Task: estimate the hybrid DFT (HSE06) result for a C2FKO4Sn(100) slab [P21/c, No. 14] (Sn termination above O, from the bulk band edges).
Answer: IP 6.2 eV

Task: estimate the r2SCAN+rVV10 with HSE06 band edges result for F on the Te site in Cs2Te2 [Pbam, No. 55] (at the chemical potential limit most favorable to the defect).
Answer: defect formation energy at mid-gap 1.00 eV

Task: estimate the DFT (r2SCAN) result for a BeGeN2(100) slab [Pna21, No. 33] (BeGeN2 termination above BeGeN2).
Answer: occupied surface-state energy referenced to the valence band top 0.53 eV, offset of the empty surface band minimum below the bulk CBM 1.89 eV and mean in-plane tensile surface stress -1.3 N/m

Q: What does r2SCAN with HSE06 band edges give for interstitial O in CaBi2O4 [C2/c]?
A: The (+2/0) CTL above the VBM is 1.32 eV, the (+2/0) CTL below the CBM is 2.35 eV, the (-1/-2) CTL above the VBM is 1.84 eV and the (-1/-2) CTL below the CBM is 1.83 eV.

Q: What does r2SCAN with HSE06 band edges give for a native Mg interstitial in Mg2OSe [Pmmn, No. 59] (at the chemical potential limit most favorable to the defect)?
A: The defect formation energy of the +2 charge state for E_F at the valence band edge is -1.11 eV.

Q: What does hybrid DFT (HSE06) give for a complex of F on the O site and Al on the Y site in C-type yttrium(III) oxide?
A: The binding energy for (Al_Y–F_O) (q = +2) from Al_Y (q = +1) + F_O (q = +1) (> 0 is attractive) is 0.30 eV, the binding energy for (Al_Y–F_O) (q = +1) from Al_Y (q = 0) + F_O (q = +1) (> 0 is attractive) is 0.52 eV, the binding energy for (Al_Y–F_O) (q = 0) from Al_Y (q = 0) + F_O (q = 0) (> 0 is attractive) is 0.61 eV and the binding energy for (Al_Y–F_O) (q = -1) from Al_Y (q = 0) + F_O (q = -1) (> 0 is attractive) is 0.67 eV.

Task: estimate the DFT (r2SCAN) result for the (111) face of Sr(NO3)2 (strontium nitrate) [Pa-3, No. 205] (3 O termination above 3 O and 3 N, from the bulk band edges).
Answer: IP 8.8 eV

Task: estimate the r2SCAN+rVV10 result for CuP10 [P-1].
Answer: hull distance 0.0 meV/atom, cohesive energy per atom 3.67 eV atom⁻¹ and calculated density 2.79 g/cm3